Simulation summary

Compound; Space group; System; Theory; Remark; Result
β-silicon nitride; P6₃/m; Ge_Si–C_Si pair, overall spin moment 0 μB when the defect charge is -2, 1 μB when it is -3, metastable arrangement when it is -2; DD-r2SCAN; "one charge is never the lowest (negative U); such values missed their lab check"; "vertical optical ionization energy, electron to the conduction band, initial charge state -3 2.95 eV; E_em for hole capture at q = -3 (vertical, if radiative) 4.00 eV"
magnesium oxide; -; Ga_Mg, total magnetization (μB): 0 for q = +1, 1 for q = 0; HISS; "one charge is never the lowest (negative U); such values missed their lab check"; "vertical optical ionization energy, electron to the conduction band, initial charge state 0 3.05 eV; E_em for hole capture at q = 0 (vertical, if radiative) 4.76 eV"
HfO2; Pca21; W on Hf's site, net spin 1 μB at charge -5 and 0 μB at charge -6; HISS; "one charge is never the lowest (negative U); the same atoms are lower as another defect; an unsure charge correction; such values missed their lab check"; "vertical optical ionization energy, electron to the conduction band, initial charge state -6 1.56 eV; E_em for hole capture at q = -6 (vertical, if radiative) 5.41 eV"
zinc oxide; -; Re_Zn, total magnetization (μB): 2 for q = +3, 3 for q = +2; DD-r2SCAN; such values missed their lab check; "vertical optical ionization energy, electron to the conduction band, initial charge state +2 2.42 eV; E_em for hole capture at q = +2 (vertical, if radiative) 0.93 eV"
4H-silicon carbide; -; Fe_Si, at the h site of Si, total magnetic moment 5 μ_B for q = -1 and 4 μ_B for q = -2; r²SCAN; "one charge would lose its carrier to a band; such energies were too low in their lab check"; "vertical optical ionization energy, electron to the conduction band, initial charge state -2 0.20 eV; E_em for hole capture at q = -2 (vertical, if radiative) 2.40 eV"
alpha-quartz silica; -; C_O–As_Si pair, overall spin moment 0 μB when the defect charge is -1, 1 μB when it is -2, metastable arrangement when it is -1; DD-r2SCAN; "it has rearranged away from the named sites; one charge is never the lowest (negative U); the pair isn't bound at some charges; such values missed their lab check"; "vertical optical ionization energy, electron to the conduction band, initial charge state -2 4.22 eV; E_em for hole capture at q = -2 (vertical, if radiative) 6.36 eV"
gallium nitride; -; Sn_Ga–S_N pair, overall spin moment 0 μB when the defect charge is +2, 1 μB when it is +1, metastable arrangement when it is +2; r²SCAN; "the pair isn't bound at some charges; such energies were too low in their lab check"; "vertical optical ionization energy, electron to the conduction band, initial charge state +1 0.81 eV; E_em for hole capture at q = +1 (vertical, if radiative) 1.56 eV"
beta-gallium(III) oxide; -; V_O–Ti_Ga pair, 6 O around the Ga site (mean 2.00 Å) and 3 Ga around the O site (mean 1.87 Å), M = 0 μ_B for charge +1, 1 μ_B for charge 0; HSE06; "the pair isn't bound at some charges; such energies were too low in their lab check"; vertical optical ionization energy, electron to the conduction band, initial charge state 0 1.97 eV
gallium arsenide; -; V_As–B_Ga pair, overall spin moment 1 μB when the defect charge is 0, 0 μB when it is -1, metastable arrangement when it is 0; HISS; "the same atoms are lower as another defect; a lower electronic state was found; the pair isn't bound at some charges; such values missed their lab check"; "vertical optical ionization energy, electron to the conduction band, initial charge state -1 1.10 eV; E_em for hole capture at q = -1 (vertical, if radiative) 0.61 eV"
gallium phosphide; -; Ta_Ga, total magnetization (μB): 2 for q = 0, 1 for q = -1; HISS; "the spin is unsure; one charge would lose its carrier to a band; such values missed their lab check"; "vertical optical ionization energy, electron to the conduction band, initial charge state -1 0.08 eV; E_em for hole capture at q = -1 (vertical, if radiative) 2.46 eV"
hexagonal lanthana; -; N_O, overall spin moment 0 μB when the defect charge is +7, 1 μB when it is +6, metastable arrangement when it is +7; HISS; "it has rearranged away from the named sites; a lower electronic state was found; one charge is never the lowest (negative U); an unsure charge correction; the host also self-traps holes; such values missed their lab check"; vertical excitation energy from the VBM to the defect level, initial charge state +7 2.11 eV
monoclinic zirconium dioxide; -; Tc_Zr, total magnetization (μB): 2 for q = -1, 1 for q = -2; HSE06; "the spin is unsure; such energies were too low in their lab check"; vertical optical ionization energy, electron to the conduction band, initial charge state -2 1.36 eV
corundum (aluminum oxide); -; Ta_Al, overall spin moment 1 μB when the defect charge is -3, 0 μB when it is -4, metastable arrangement when it is -3; HSE06; "one charge is never the lowest (negative U); an unsure charge correction; such energies were too low in their lab check"; "vertical optical ionization energy, electron to the conduction band, initial charge state -4 2.28 eV; E_em for hole capture at q = -4 (vertical, if radiative) 5.83 eV"
HZO; Pc; Oᵢ, total magnetization (μB): 1 for q = +1, 0 for q = 0; r²SCAN; "one charge is never the lowest (negative U); the host also self-traps holes; such energies were too low in their lab check"; vertical excitation energy from the VBM to the defect level, initial charge state +1 1.17 eV
rutile (titanium dioxide); -; Os_Ti, total magnetization (μB): 1 for q = -1, 0 for q = -2; HSE06; "the spin is unsure; depends on the cell's size; such energies were too low in their lab check"; vertical optical ionization energy, electron to the conduction band, initial charge state -2 0.88 eV
wurtzite AlN; P63mc; B on Al's site next to interstitial H, net spin 1 μB at charge 0 and 0 μB at charge -1, in a metastable form at charge -1; DD-r2SCAN; "one charge is never the lowest (negative U); such values missed their lab check"; "vertical optical ionization energy, electron to the conduction band, initial charge state -1 2.57 eV; E_em for hole capture at q = -1 (vertical, if radiative) 4.08 eV"
bixbyite indium(III) oxide; Ia3̄; V_In–Ga_In pair, at In sites with 6 O neighbors (average 2.19 Å) and 6 O neighbors (average 2.19 Å), spin moment 3 μB in the +2 charge state and 2 μB in the +1 charge state; r²SCAN; "the same atoms are lower as another defect; the host also self-traps holes; such energies were too low in their lab check"; vertical excitation energy from the VBM to the defect level, initial charge state +2 0.42 eV